Cs<sub>2</sub>HgO<sub>2</sub>(110)/SiGe(110) junction; r2SCAN+rVV10; W<sub>sep</sub>: 0.807 J m-2; minimum distance across the interface d<sub>min</sub>: 1.68 Å; interface dipole potential step ΔV: -2.83 eV
HoTl(110)/calcium fluoride (111) junction, lattice match 4; r2SCAN+rVV10 (remark: this method failed a lab check: work of separation); W<sub>sep</sub>: 0.756 J m-2
CoAl(110) on Si-ended Ti3SiC2(0001) (312 MAX structure); r2SCAN+rVV10; W<sub>sep</sub>: 3.91 J m-2; adhesion work (no more than twice the surface energy of the metal): 3.91 J m-2; contact angle θ: 62.4 °; interfacial spacing d: 1.80 Å
I4/mmm CaO2(001) on P42/mnm MgH2(100); r2SCAN+rVV10; W<sub>sep</sub>: 0.346 J m-2; minimum distance across the interface d<sub>min</sub>: 2.15 Å; interface dipole potential step ΔV: -1.03 eV
CdZnTe<sub>2</sub>(001) [zincblende (100)]/magnesium oxide (100) junction; r2SCAN+rVV10; W<sub>sep</sub>: 0.417 J m-2; minimum distance across the interface d<sub>min</sub>: 1.99 Å; interface dipole potential step ΔV: 1.15 eV
cubic cadmium sulfide (110)/RbYS<sub>2</sub>(10-14) junction; r2SCAN+rVV10; W<sub>sep</sub>: 0.653 J m-2; minimum distance across the interface d<sub>min</sub>: 2.60 Å; interface dipole potential step ΔV: 1.73 eV
ruthenium(0001)/antimony(0001) junction; r2SCAN+rVV10; W<sub>sep</sub>: 1.90 J m-2; minimum distance across the interface d<sub>min</sub>: 2.55 Å; work function of the film minus that of the substrate: 0.980 eV
ruthenium dioxide (101)/Ti<sub>2</sub>InN(0001) junction; r2SCAN+rVV10; W<sub>sep</sub>: 5.92 J m-2; minimum distance across the interface d<sub>min</sub>: 1.90 Å; work function of the film minus that of the substrate: 0.428 eV